DFT results

Calculations on BaHgSn2Br8 (P-1) with r²SCAN+rVV10 yield a nearest neighbours (Hg–Br) of 2.52 Å, a nearest neighbours (Sn–Br) of 2.75 Å and a nearest neighbours (Ba–Br) of 3.19 Å.